Calculated properties

underdense amorphous InGaZnO4 of density 5.24 g/cm³, Zn atom (bonded to 4 O; 2.73 Å from the defect) at interstitial H (charge +1; as a hydroxyl; nearest metals In at 2.6 Å, Zn at 2.7 Å, Zn at 2.7 Å, Zn at 2.7 Å and Ga at 3.3 Å)
functional: r2SCAN
remark: such values missed their lab check; a learned potential made the glass
⁶⁷Zn quadrupole coupling constant (C_Q): 32.3 MHz
electric field gradient asymmetry parameter: 0.29